Computed values

Al2Ga3SiSb4 in No. 5 by r2SCAN meta-GGA => volume 28 Å³/atom
LiNa2Sb in No. 194, start: r²SCAN by G₀W₀@r2SCAN => least direct gap by G0W0 from r2SCAN 1.83 eV, excess of the least direct gap over the band gap by G0W0 from r2SCAN 0.00 eV
monoclinic Cu2GeS3 by an optimally tuned hybrid (PBE-based) => tuned share of exact exchange at short range 24.8 %, spread of the Wannier function that it's tuned on 3.22 Å²
ordered Ba0.5Sr0.5AuSb in No. 187 by anisotropic Eliashberg theory in PBEsol => superconducting temperature by anisotropic Eliashberg theory 0.0 K
double perovskite CdBa2TeO6 by HSE06 hybrid DFT => volume 15 Å³/atom
Hf2TlSe6 in No. 71 by r2SCAN+rVV10 => calculated band gap 0.0 eV
K2HfP2 in Ibam by DD-r2SCANH with spin-orbit coupling => excess of the least direct gap over the band gap by DD-r2SCANH 0.00 eV
Na2CaC2O6 in No. 148 by r2SCAN meta-GGA => net magnetic moment 0.0 μB/atom
TlSrLi2 in No. 225 by GGA-PBE => density 5.06 g/cm³, energy above competing phases 41 meV/atom, cohesive energy 1.91 eV/atom, states at Fermi level 0.85 per eV per atom
Hg4Ag5P8Cl5 in No. 12 by HSE06 hybrid DFT => calculated least direct gap 2.23 eV
InGeSbO6 in No. 149 by HSE06 hybrid DFT => calculated band gap 3.6 eV
MoTiHg3O2F8 in No. 1 by r2SCAN meta-GGA => formation energy -2.4 eV/atom
Sr2TiO6Te in No. 146 by r2SCAN with independent particles and HSE06's gap => electronic permittivity by independent particles 4.44, Abbe number 20.0, spread of the onset of absorption between polarisations 0.02 eV, limiting solar efficiency of a film 500 nm thick 0.0 %, absorption coefficient at 589 nm 0.00 per μm
Be2B3P7O24 in No. 81 by r2SCAN, of the electrons alone, at long wavelengths => birefringence 0.008, refractive index 1.464
YSBr in No. 59 by r2SCAN+rVV10 => lowest optical vibration at Γ 50 cm⁻¹, highest vibration at Γ, with the longitudinal shift 366 cm⁻¹, least principal static permittivity 5.38
CdSr2As2 in No. 36 by r2SCAN meta-GGA => density 5.01 g/cm³, energy above competing phases -77 meV/atom, cohesive energy 3.23 eV/atom